- diffusion of the Al self-interstitial along the coincidence interface of NiAl(110) with Ta-terminated WC-type TaN(0001), matched at 13:20 surface cells, rotated by 16.1°, TaN strained by 1.5% and -0.6%: PBEsol (remark: the same calculation in r2SCAN missed its lab check; an idealized interface; a path might leave an antisite behind; the defect's lowest form includes an antisite, and might come apart) lowest activation energy for migration along the boundary minus that in the bulk 1.36 eV, migration barrier in the easiest direction minus the bulk's, plus the segregation energy -2.13 eV
- in-plane diffusion of the F interstitial within the (011) twin boundary in MnP-type NiSi: PBEsol (remark: not checked against measurements; some host atoms leave their sites in the lowest form; a path might leave an antisite behind) lowest activation energy for migration along the boundary minus that in the bulk 0.23 eV, migration barrier in the easiest direction minus the bulk's, plus the segregation energy -0.40 eV
- diffusion of the Si self-interstitial along the coincidence interface of Si-terminated NiSi2(111) with Ta-terminated WC-type TaN(0001), commensurate 7:12 interface supercell, rotated 10.9°, TaN strained -1%/-1%: PBEsol (remark: the same calculation in r2SCAN missed its lab check; an idealized interface; a path might leave an antisite behind; the defect's lowest form includes an antisite, and might come apart) lowest activation energy for migration along the boundary minus that in the bulk 0.85 eV, migration barrier in the easiest direction minus the bulk's, plus the segregation energy -2.28 eV
- diffusion of the Al self-interstitial along the coincidence interface of RuAl(110) with Ti(0001), 10:18 surface cells in registry, relative rotation 5.3°, titanium strained by -2.2% and -4.2%: r2SCAN (remark: this method missed its lab check; an idealized interface; metastable, as the host can rebuild around the defect; a path might leave an antisite behind; may depend on the cell's width; the defect's lowest form includes an antisite, and might come apart) lowest activation energy for migration along the boundary minus that in the bulk 1.71 eV, migration barrier in the easiest direction minus the bulk's, plus the segregation energy -0.15 eV